First-principles data

ferroelectric orthorhombic HfO₂, complex of fluorine substituting for oxygen and fluorine substituting for oxygen, charge +1, spin 1/2, on the O site with 3 Hf at a mean 2.10 Å and the O site with 3 Hf at a mean 2.10 Å, about C1 symmetry, nucleus: Hf with 7 O at 2.06 to 2.23 Å, 3.33 Å from the atom with the most spin | DD-PBE0 on HSE06 geometries (remark: hardly checked against measurements for such a metal; this charge is never the stable one; the electron may be partly the host's own; the orbital term is left out, and may be large; the isotropic part lacks core polarization) | A_iso(¹⁷⁷Hf) -9.49 MHz | axial part (A∥ − A_iso)/2 of the ¹⁷⁷Hf hyperfine tensor 2.06 MHz